DFT results

DFT-PBE gives a sheet of Sn2Ge2Se7O (remark: doubtful: the cell and its end members may not have kept one structure) an energy of mixing from SnGeO4 and SnGeSe4 as such sheets of 75.83 meV/atom.